Calculated properties

[r2SCAN] AlFeCu₂O₄ [P312, #149] (remark: doubtful: the cells may be in different spin or electronic states, so their differences needn't come from the stated change): E − E(P3̄m1 ordering) = -51.95 meV atom⁻¹
[LDA] MnFe [P6mm] (remark: doubtful: it includes the strain energy of another functional's geometry): E − E(P3̄m1 ordering) = 515.7 meV atom⁻¹
[PET-OMat-S (machine-learned potential)] HfZr3P4 [P-6m2], P-6m2 order with 20% unlike pairs: E − E(P3̄m1 ordering) = -0.761 meV atom⁻¹
[MACE-MPA-0 (machine-learned potential)] Zr3TaC2 [C2/m] (remark: doubtful: the cells may differ in a second way, such as a distortion that only some of them made, so their differences needn't come from the stated change): E − E(P3̄m1 ordering) = 7.027 meV atom⁻¹
[SCAN+rVV10] LiScTe2 [Imm2] (remark: doubtful: it includes the strain energy of another functional's geometry): E − E(P3̄m1 ordering) = 40.94 meV atom⁻¹
[MACE-MPA-0 (machine-learned potential)] Pd₂CeCaAs₂ [Pnnm, #58]: E − E(P3̄m1 ordering) = 13.89 meV atom⁻¹
[HSE06] GaInAg₂O₄ [P312, #149] (remark: doubtful: it includes the strain energy of another functional's geometry): E − E(P3̄m1 ordering) = -27.60 meV atom⁻¹
[vdW-DF3-opt2] Pd2AuCuSn4 [P312] (remark: doubtful: it includes the strain energy of another functional's geometry): E − E(P3̄m1 ordering) = 11.83 meV atom⁻¹
[PET-OMat-S (machine-learned potential)] Zn₂LaSrSi₂ [Pmma, #51]: E − E(P3̄m1 ordering) = 21.28 meV atom⁻¹
[PET-OMAD-S+D3(BJ) (machine-learned potential)] AlGaN2 [P3m1]: E − E(P3̄m1 ordering) = 2.646 meV atom⁻¹